We ran MACE-MPA-0 (machine-learned potential) on tetragonal AuCuBa2O4 [P4/mmm] and found that its volume is 17.6 Å3/atom. We ran r2SCAN meta-GGA on orthorhombic BiMgCa2As [Cmc21] and found that its lowest zone-centre optic mode frequency (negative when imaginary) is 53.87 cm-1, its lattice thermal conductivity at 300 K, averaged over x, y and z is 1.412 W/m-K and its isotopically pure lattice thermal conductivity κ_pure at 300 K, averaged over x, y and z is 1.428 W/m-K. We ran DFT (PBEsol) on La2SrIn [P4/mmm] and found that its lowest zone-centre optic mode frequency (negative when imaginary) is 66.50 cm-1. We ran r2SCAN+D3(BJ) on hexagonal SnAuLa [P63mc] (under biaxial strain of -1% in the (0001) plane) (remark: doubtful: the average over energy may be far from the value at the Fermi level itself, and can even change the other way) and found that its DOS within ~0.2 eV of EF is 0.264 states/eV per atom. We ran r2SCAN+D3(BJ) on monoclinic SnHf2S4Se2 [Cm] and found that its ⟨d⟩ from the Sn site to its 6 NNs is 2.619 angstrom. When rhombohedral Li4NBr [R-3m] is calculated with DFT (PBEsol), the isotropic shear modulus μ (Hill approximation) is 28.40 GPa, the aggregate Young's modulus Y (VRH) is 69.04 GPa, the C11 is 84.99 GPa, the C12 is 28.13 GPa and the C13 is 16.59 GPa. When RbIrS2 [R-3m] is calculated with DFT (PBEsol), the C13 is 44.25 GPa, the C33 is 91.92 GPa, the C44 is 38.87 GPa, the Hill-averaged Poisson ratio is 0.261, the longitudinal wave velocity of the polycrystalline aggregate is 4.434 km s⁻¹ and the transverse acoustic velocity vT in polycrystalline form is 2.522 km s⁻¹. When cubic In3Mg [Pm-3m] is calculated with PET-OMAD-S (machine-learned potential), the isotropic shear modulus μ (Hill approximation) is 8.70 GPa, the aggregate Young's modulus Y (VRH) is 24.47 GPa, the C11 is 52.99 GPa, the C12 is 39.05 GPa, the C44 is 10.08 GPa and the Hill-averaged Poisson ratio is 0.407.